Computed values

ωB97M-V/SMD//B3LYP-D4 with no outer waters gives aqueous [Pb(HSO4)(H2O)5]⁺ (roughly octahedral, singlet, ligand bound by 1 sulfuryl O, protonated at sulfuryl O; ligand, in any protonation state: sulfate) a WBI(Pb–O), ligand sulfuryl group of 0.23, a smallest WBI between Pb and a coordinated water molecule of 0.12 and a WBI_max(Pb–OH₂) of 0.24.